According to PET-OMAD-S (machine-learned potential), Hf3Zr3GaSb2 (P-62m) has a frequency of the lowest Γ-point optical mode (negative values denote imaginary frequencies) of 76.09 cm-1. According to PET-OMat-S (machine-learned potential), La3NiCu3 (C2/m) has a frequency of the lowest Γ-point optical mode (negative values denote imaginary frequencies) of 33.33 cm-1. At the PBEsol level, Y2ScRh3 (#65) shows a frequency of the lowest Γ-point optical mode (negative values denote imaginary frequencies) of 87.78 cm-1. At the PBEsol level, MgFe6Ge4 (#166) shows a frequency of the lowest Γ-point optical mode (negative values denote imaginary frequencies) of 82.09 cm-1. At the PET-MAD-S 1.6 (machine-learned potential) level, TiMoN (#129) shows a frequency of the lowest Γ-point optical mode (negative values denote imaginary frequencies) of 151.1 cm-1. According to MEAM (force field), Pd7Ni5 (#12) has a frequency of the lowest Γ-point optical mode (negative values denote imaginary frequencies) of 75.56 cm-1. According to PBEsol, Y3Sc2 (#166) has a frequency of the lowest Γ-point optical mode (negative values denote imaginary frequencies) of 50.14 cm-1. At the r²SCAN level, YMnVSi2 (#119) (remark: doubtful) shows a frequency of the lowest Γ-point optical mode (negative values denote imaginary frequencies) of 147.5 cm-1. According to PBEsol, V3AgS6 (#148) has a frequency of the lowest Γ-point optical mode (negative values denote imaginary frequencies) of 49.53 cm-1. At the SevenNet-l3i5 (machine-learned potential) level, Pt2Ni2Cu5Al (#5) shows a frequency of the lowest Γ-point optical mode (negative values denote imaginary frequencies) of 67.21 cm-1. At the PET-OMat-S (machine-learned potential) level, Hf2NiAg3 (#99) shows a frequency of the lowest Γ-point optical mode (negative values denote imaginary frequencies) of 69.13 cm-1. At the PBEsol level, Ba3In2Ge4 (#12) shows a frequency of the lowest Γ-point optical mode (negative values denote imaginary frequencies) of 50.99 cm-1. At the PBEsol level, HfTiMoPd (P4mm) shows a frequency of the lowest Γ-point optical mode (negative values denote imaginary frequencies) of 102.8 cm-1. At the PET-OMat-S (machine-learned potential) level, TiMoC (R3m) shows a frequency of the lowest Γ-point optical mode (negative values denote imaginary frequencies) of 213.7 cm-1. According to PET-OMat-S (machine-learned potential), La4SbSe2S (#74) has a frequency of the lowest Γ-point optical mode (negative values denote imaginary frequencies) of 58.47 cm-1. According to PBEsol, La6BiSe5 (#12) has a frequency of the lowest Γ-point optical mode (negative values denote imaginary frequencies) of 61.64 cm-1.